First-principles data

1. IrMo₄Pt₃ (Cmm2, no. 35): OFR2 calculated band gap 0.0 eV
2. Al₅AsGaP₅ (Cm, no. 8), biaxially strained by +1% in the (001) plane: HSE calculated band gap 2.2 eV
3. Co2CuAl (I4/mmm): PBEsol+SOC calculated band gap 0.0 eV
4. Re2As3P5 (P1): AM05+U calculated band gap 0.0 eV
5. SiSe2 (Pa-3): HSE calculated band gap 0.0 eV; vs experimental value: SiSe2 (phase not stated): band gap 2.4 eV
6. Ga2GeO5 (Cmcm): GGA-PBEsol calculated band gap 2.6 eV
7. tetragonal H₂Mg, 1.5 GPa: HSE calculated band gap 5.0 eV
8. ZnSiN2 (I-42d), at 1.5 GPa: HSE calculated band gap 4.6 eV